Simulation summary

crystal & space group & case & method & energy relative to the Pm order with 46% unlike pairs [meV/atom] \\
\hline
monoclinic ordered CdSe$_{0.375}$Te$_{0.625}$ & Pm & Pm site ordering, fraction of unlike pairs = 54% & DFT (LDA) & -2.202 \\